DFT results

When B at the Σ5 (210)[001] symmetric tilt grain boundary in fcc Cu (one solute atom per 0.86 nm²) is calculated with DFT-r2SCAN (remark: this method missed its lab check), the solute binding energy at the most stable site relative to an interstitial site in bulk Cu, negative if bound is -1.61 eV.